With RPBE, we obtain for the (010) face of Rh-Al compound Rh4Al13 [C2/m, no. 12] a RPBE adsorption energy of NH of -0.70 eV, a RPBE adsorption energy of NH2 of -1.01 eV and a RPBE adsorption energy difference (NH minus NH2) of 0.31 eV.